First-principles data

SrPdSi₃ (space group #107) by r²SCAN -> resistivity rise at 300 K 0.38 % per K, resistivity at 77 K 2.8 μΩ cm, resistivity of 8nm wire along best of three axes at 300 K 32 μΩ cm, current weighted mean free path at 300 K 7.2 nm, Drude lifetime at 300 K 8.0 fs, electronic thermal conductivity by Wiedemann Franz at 300 K 33 W/(m K)
VNi₂Zn (space group #123) by r²SCAN -> resistivity rise at 300 K 0.38 % per K, resistivity at 77 K 1.4 μΩ cm, resistivity of 8nm wire along best of three axes at 300 K 20 μΩ cm, current weighted mean free path at 300 K 8.8 nm, Drude lifetime at 300 K 14 fs, electronic thermal conductivity by Wiedemann Franz at 300 K 57 W/(m K)
La₅Ru₃Ga₂ (space group #199) by r²SCAN -> resistivity rise at 300 K 0.34 % per K, resistivity at 77 K 51 μΩ cm, resistivity of 8nm wire along best of three axes at 300 K 270 μΩ cm, current weighted mean free path at 300 K 1.4 nm, Drude lifetime at 300 K 4.9 fs, electronic thermal conductivity by Wiedemann Franz at 300 K 3.1 W/(m K)
BaPtGe (space group #198) by PBEsol + SOC -> resistivity rise at 300 K 0.35 % per K, resistivity at 77 K 8.8 μΩ cm, resistivity of 8nm wire along best of three axes at 300 K 92 μΩ cm, current weighted mean free path at 300 K 11 nm, Drude lifetime at 300 K 22 fs, electronic thermal conductivity by Wiedemann Franz at 300 K 16 W/(m K)
BaRu₂P₂ (space group #139) by r²SCAN -> resistivity rise at 300 K 0.39 % per K, resistivity at 77 K 2.9 μΩ cm, resistivity of 8nm wire along best of three axes at 300 K 40 μΩ cm, current weighted mean free path at 300 K 12 nm, Drude lifetime at 300 K 21 fs, electronic thermal conductivity by Wiedemann Franz at 300 K 35 W/(m K)
Ti₄Ga₃Al (space group #47) by r²SCAN -> resistivity rise at 300 K 0.38 % per K, resistivity at 77 K 2.0 μΩ cm, resistivity of 8nm wire along best of three axes at 300 K 25 μΩ cm, current weighted mean free path at 300 K 6.7 nm, Drude lifetime at 300 K 13 fs, electronic thermal conductivity by Wiedemann Franz at 300 K 45 W/(m K)
Hf₂Pd (space group #139) by PBEsol + SOC -> resistivity rise at 300 K 0.35 % per K, resistivity at 77 K 3.2 μΩ cm, resistivity of 8nm wire along best of three axes at 300 K 31 μΩ cm, current weighted mean free path at 300 K 8.5 nm, Drude lifetime at 300 K 14 fs, electronic thermal conductivity by Wiedemann Franz at 300 K 45 W/(m K)
SrPd₃Ag₂ (space group #191) by r²SCAN -> resistivity rise at 300 K 0.34 % per K, resistivity at 77 K 2.4 μΩ cm, resistivity of 8nm wire along best of three axes at 300 K 28 μΩ cm, current weighted mean free path at 300 K 19 nm, Drude lifetime at 300 K 23 fs, electronic thermal conductivity by Wiedemann Franz at 300 K 65 W/(m K)
SrAl₂ (space group #74) by r²SCAN -> resistivity rise at 300 K 0.38 % per K, resistivity at 77 K 3.5 μΩ cm, resistivity of 8nm wire along best of three axes at 300 K 41 μΩ cm, current weighted mean free path at 300 K 22 nm, Drude lifetime at 300 K 31 fs, electronic thermal conductivity by Wiedemann Franz at 300 K 27 W/(m K)
Sc₂PtAuGe₂ (space group #156) by PBEsol + SOC -> resistivity rise at 300 K 0.36 % per K, resistivity at 77 K 4.7 μΩ cm, resistivity of 8nm wire along best of three axes at 300 K 43 μΩ cm, current weighted mean free path at 300 K 8.9 nm, Drude lifetime at 300 K 14 fs, electronic thermal conductivity by Wiedemann Franz at 300 K 27 W/(m K)
YAu₂Si₂ (space group #139) by PBEsol + SOC -> resistivity rise at 300 K 0.36 % per K, resistivity at 77 K 3.5 μΩ cm, resistivity of 8nm wire along best of three axes at 300 K 35 μΩ cm, current weighted mean free path at 300 K 9.5 nm, Drude lifetime at 300 K 11 fs, electronic thermal conductivity by Wiedemann Franz at 300 K 39 W/(m K)
A15 Nb₃Bi by PBEsol + SOC -> resistivity rise at 300 K 0.37 % per K, resistivity at 77 K 12 μΩ cm, resistivity of 8nm wire along best of three axes at 300 K 120 μΩ cm, current weighted mean free path at 300 K 4.3 nm, Drude lifetime at 300 K 12 fs, electronic thermal conductivity by Wiedemann Franz at 300 K 8.3 W/(m K)
SrPtSi (space group P213) by r²SCAN -> resistivity rise at 300 K 0.38 % per K, resistivity at 77 K 3.6 μΩ cm, resistivity of 8nm wire along best of three axes at 300 K 59 μΩ cm, current weighted mean free path at 300 K 18 nm, Drude lifetime at 300 K 28 fs, electronic thermal conductivity by Wiedemann Franz at 300 K 32 W/(m K)
Sc₄Bi₃Te (space group #65) by PBEsol + SOC -> resistivity rise at 300 K 0.36 % per K, resistivity at 77 K 4.2 μΩ cm, resistivity of 8nm wire along best of three axes at 300 K 41 μΩ cm, current weighted mean free path at 300 K 9.4 nm, Drude lifetime at 300 K 16 fs, electronic thermal conductivity by Wiedemann Franz at 300 K 28 W/(m K)
La₃As₂Te (space group #164) by PBEsol + SOC -> resistivity rise at 300 K 0.35 % per K, resistivity at 77 K 4.1 μΩ cm, resistivity of 8nm wire along best of three axes at 300 K 50 μΩ cm, current weighted mean free path at 300 K 14 nm, Drude lifetime at 300 K 22 fs, electronic thermal conductivity by Wiedemann Franz at 300 K 31 W/(m K)
B11 TiAu (space group P4/nmm) by r²SCAN -> resistivity rise at 300 K 0.37 % per K, resistivity at 77 K 2.4 μΩ cm, resistivity of 8nm wire along best of three axes at 300 K 26 μΩ cm, current weighted mean free path at 300 K 9.0 nm, Drude lifetime at 300 K 18 fs, electronic thermal conductivity by Wiedemann Franz at 300 K 46 W/(m K)